DFT results

PBE+D3(BJ) gives a neutral Sn-on-Se antisite defect (site 2 of 3) in HfSnSSe₃ [P3m1] (24 atoms per supercell, pure elements as reference) a defect formation energy of 2.57 eV.
r2SCAN+D3(BJ) predicts that a neutral S monovacancy in cesium lithium sulfate [P6₃] (28 atoms per supercell, pure elements as reference) (remark: doubtful: it includes the strain energy of another functional's geometry) has a defect formation energy of 14.16 eV.
PET-OMat-S (machine-learned potential) predicts that a neutral Hf-on-Zr antisite defect in ordered Hf₀.₅Zr₀.₅Se₂ [P3̄m1] (24 atoms per supercell, pure elements as reference) (remark: doubtful: it includes the strain energy of another functional's geometry) has a defect formation energy of 0.02 eV.
PET-OMat-S (machine-learned potential) predicts that a neutral Li vacancy in NaLiNb2O6 [R3] (40-atom cell, from the pure elements) has a defect formation energy of 3.88 eV.
RPBE gives a neutral Nb monovacancy in NbMoCN [P3m1] (36 atoms per supercell, pure elements as reference) (remark: doubtful: it includes the strain energy of another functional's geometry) a defect formation energy of 1.36 eV.
DFT (LDA) gives neutral H at an interstitial site in dihafnium silicide [I4/mcm] (24-atom supercell, Si-rich conditions) a defect formation energy of -1.12 eV.
DFT-PBE predicts that a neutral N self-interstitial in GaBNSb [P3m1] (36 atoms per supercell, pure elements as reference) (remark: doubtful: it includes the strain energy of another functional's geometry) has a defect formation energy of 0.98 eV.
SevenNet-l3i5 (machine-learned potential) gives a neutral Pd self-interstitial in palladium (27 atoms per supercell, pure elements as reference) a defect formation energy of 4.58 eV.
MACE-MPA-0 (machine-learned potential) gives a neutral Sn-on-Te antisite in Sc2Ni2SnTe [R3m] (24-atom cell, from the pure elements) a defect formation energy of 0.54 eV.
DFT-PBE predicts that a neutral O monovacancy (next to 1 Ga and 3 In) in ordered Al₀.₅InGa₀.₅O₃ [P6̄m2] (40 atoms per supercell, pure elements as reference) has a defect formation energy of 4.14 eV.
DFT-PBEsol predicts that a neutral Sn monovacancy (site 1 of 2) in LiAlSn₂O₆ [R3] (40 atoms per supercell, pure elements as reference) has a defect formation energy of 9.96 eV.
DFT-PBE predicts that a neutral Al vacancy (site 2 of 3) in GaAl5P2As4 [Cm] (36-atom cell, from the pure elements) has a defect formation energy of 4.40 eV.
MACE-MPA-0 (machine-learned potential) predicts that a neutral Mg vacancy in CaMgO4 [P21/c] (24-atom cell, from the pure elements) has a defect formation energy of 6.56 eV.
DFT-PBE gives a neutral Al monovacancy (site 1 of 3) in alumina [R3̄] (40-atom supercell, Al-rich conditions) a defect formation energy of 11.88 eV.
DFT-r2SCAN gives a neutral Bi interstitial in LuBi2O4Cl [P4/mmm] (32-atom cell, from the pure elements) (remark: doubtful: it includes the strain energy of another functional's geometry) a defect formation energy of 4.90 eV.
optB88-vdW gives a neutral Au monovacancy in gold(I) oxide [Pn3̄m] (24-atom supercell, Au-rich conditions) a defect formation energy of 0.04 eV.
SevenNet-l3i5 (machine-learned potential) predicts that a neutral S monovacancy in pyrite-type copper disulfide (24-atom supercell, S-rich conditions) has a defect formation energy of 0.72 eV.
PBEsol+D3(BJ) gives neutral H at an interstitial site in spinel cadmium aluminate (28 atoms per supercell, pure elements as reference) (remark: doubtful: it includes the strain energy of another functional's geometry) a defect formation energy of 2.11 eV.
DFT-r2SCAN gives a neutral F monovacancy in PbFCl-type BaFCl (24 atoms per supercell, pure elements as reference) a defect formation energy of 6.71 eV.
SevenNet-l3i5 (machine-learned potential) predicts that a neutral Mg vacancy in MgInAlO4 [Imma] (28-atom cell, from the pure elements) has a defect formation energy of 7.97 eV.
DFT-PBE gives a neutral Zr-on-Os antisite in OsZr [Pm-3m] (32-atom cell, Zr-rich) a defect formation energy of 0.89 eV.
DFT-PBE predicts that a neutral Si monovacancy in zinc-blende Si₀.₅Ge₀.₅ [F4̄3m] (32-atom supercell, Ge-rich conditions) (remark: doubtful: it includes the strain energy of another functional's geometry) has a defect formation energy of 2.59 eV.
DFT-PBE predicts that a neutral Zn interstitial in MgZn2Te3 [Pmm2] (24-atom cell, from the pure elements) has a defect formation energy of 1.63 eV.
DFT-r2SCAN predicts that a neutral P vacancy (site 2 of 2) in In5P3As2 [Cm] (30-atom cell, from the pure elements) has a defect formation energy of 2.90 eV.
WC predicts that a neutral In vacancy in LuAu2In [Fm-3m] (32-atom cell, from the pure elements) (remark: doubtful: it includes the strain energy of another functional's geometry) has a defect formation energy of 2.15 eV.
MACE-MPA-0 (machine-learned potential) gives a neutral Sn monovacancy in Hf₂CSn MAX phase (32 atoms per supercell, pure elements as reference) a defect formation energy of 2.14 eV.
DFT-PBEsol predicts that a neutral P-on-In antisite defect in ordered In₀.₅Al₀.₅P₀.₅Sb₀.₅ [Pmm2] (32 atoms per supercell, pure elements as reference) has a defect formation energy of 1.60 eV.
DFT-r2SCAN gives a neutral Mg interstitial in orthorhombic MgSiN2 [Pna21] (32-atom cell, from the pure elements) (remark: doubtful: it includes the strain energy of another functional's geometry) a defect formation energy of 7.90 eV.
DFT (LDA) predicts that a neutral Si monovacancy (site 2 of 9) in ordered Ge₀.₂₅Si₀.₇₅ [P3m1] (48-atom supercell, Si-rich conditions) (remark: doubtful: it includes the strain energy of another functional's geometry) has a defect formation energy of 2.51 eV.
DFT-PBEsol predicts that a neutral Si-on-C antisite in Si3CGe2 [P3m1] (24-atom cell, from the pure elements) has a defect formation energy of -1.96 eV.
rSCAN predicts that a neutral Sn-on-Si antisite defect (next to 4 Si) in ordered Sn₀.₁₂₅Si₀.₈₇₅ [P4̄3m] (32-atom supercell, Sn-rich conditions) (remark: doubtful: it includes the strain energy of another functional's geometry) has a defect formation energy of 0.47 eV.
DFT-PBE predicts that a neutral Si monovacancy (site 1 of 3) in ordered Sn₀.₅Si₀.₅C [P3m1] (36 atoms per supercell, pure elements as reference) has a defect formation energy of 5.87 eV.